DFT results

Q: What does r²SCAN give for CdV₂O₄ in Fd3̄m?
A: The net magnetic moment μ is 0.00 μB per atom.

Q: What does r²SCAN give for TiTa₃C₄ in Pm3̄m?
A: The net magnetic moment μ is 0.00 μB per atom.

Task: estimate the r²SCAN result for TiTa₈ in I4/mmm (remark: the magnetic order is undecided).
Answer: net magnetic moment μ 0.00 μB per atom

Q: What does r²SCAN give for Zr₂Nb₂C₃ in R3̄m?
A: The net magnetic moment μ is 0.00 μB per atom.

Task: estimate the r²SCAN result for Mn₂Rh in I4/mmm.
Answer: net magnetic moment μ 0.00 μB per atom

Q: What does LAK give for MgBeSi₂P₄ in I4̄?
A: The net magnetic moment μ is 0.00 μB per atom.

Task: estimate the HSE result for silver thiophosphate in I4̄2m.
Answer: net magnetic moment μ 0.00 μB per atom

Q: What does r²SCAN give for LaCoC2 in Amm2?
A: The net magnetic moment μ is 0.00 μB per atom.

Task: estimate the HSE result for chromium(II) orthosilicate in Fddd.
Answer: net magnetic moment μ 0.00 μB per atom

Task: estimate the r²SCAN+rVV10 result for In2Te3 in Imm2.
Answer: net magnetic moment μ 0.00 μB per atom

Q: What does r²SCAN give for Y₃Sc₂Sb₃ in P6₃/mcm?
A: The net magnetic moment μ is 0.20 μB per atom.

Task: estimate the r²SCAN result for MnCu₄Sn in F4̄3m.
Answer: net magnetic moment μ 0.00 μB per atom

Q: What does r²SCAN give for CsCO₂F in P2₁/m?
A: The net magnetic moment μ is 0.00 μB per atom.

Q: What does r²SCAN give for V5Cr4Ru in R-3m?
A: The net magnetic moment μ is 0.18 μB per atom.

Q: What does r²SCAN give for La2TiN3 in Immm?
A: The net magnetic moment μ is 0.00 μB per atom.

Task: estimate the r²SCAN result for Ca₄Bi₂O in I4/mmm.
Answer: net magnetic moment μ 0.00 μB per atom

Task: estimate the rev-vdW-DF2 result for zinc perrhenate in P3̄m1.
Answer: net magnetic moment μ 0.00 μB per atom

Task: estimate the r²SCAN result for ZrNbSn in I4/mmm.
Answer: net magnetic moment μ 0.00 μB per atom

Q: What does r²SCAN give for ordered Sn₀.₂₅Ge₀.₅Si₀.₂₅ in I4̄2d?
A: The net magnetic moment μ is 0.00 μB per atom.

Q: What does r²SCAN+rVV10 give for NaSrAs₃O₉ in P1̄?
A: The net magnetic moment μ is 0.00 μB per atom.

Q: What does r²SCAN give for Co2Al3 in P-3m1 (remark: the magnetic order is undecided)?
A: The net magnetic moment μ is 0.21 μB per atom.

Task: estimate the r²SCAN result for niobium tin carbide MAX phase.
Answer: net magnetic moment μ 0.00 μB per atom

Q: What does r²SCAN+rVV10 give for Gd3Te4 in I4/mmm?
A: The net magnetic moment μ is 0.00 μB per atom.

Q: What does r²SCAN give for gehlenite (C2AS)?
A: The net magnetic moment μ is 0.00 μB per atom.

Q: What does r²SCAN give for Hf₃VMn₈ in P3m1?
A: The net magnetic moment μ is 0.00 μB per atom.

Task: estimate the r²SCAN result for Ba2LuBiO6 in R-3.
Answer: net magnetic moment μ 0.00 μB per atom

Q: What does r²SCAN+rVV10 give for SbF3 in Ama2?
A: The net magnetic moment μ is 0.00 μB per atom.

Task: estimate the r²SCAN result for Sr₂GaSn₃ in P6₃/mmc.
Answer: net magnetic moment μ 0.00 μB per atom

Task: estimate the r²SCAN result for NbPS in Immm.
Answer: net magnetic moment μ 0.00 μB per atom

Q: What does r²SCAN give for KLiBeO2 in C2/c?
A: The net magnetic moment μ is 0.00 μB per atom.

Task: estimate the r²SCAN result for FeCo₄Al₃ in P4/mmm (remark: the magnetic order is undecided).
Answer: net magnetic moment μ 0.68 μB per atom

Task: estimate the OFR2 result for Fe3Si in Fm-3m.
Answer: net magnetic moment μ 1.24 μB per atom
Experiment gives it a saturation moment per atom of 1.21 μB (D0_3 (AlFe3 type), 6.5 K).